{"compound": "CaZn2SiGe", "space_group": "Cmcm", "method": "optB88-vdW", "remark": "doubtful: it includes the strain energy of another functional's geometry", "energy relative to the composition-weighted average of CaZn2Si2 and CaZn2Ge2 in their I4/mmm forms [meV atom⁻¹]": 4.267}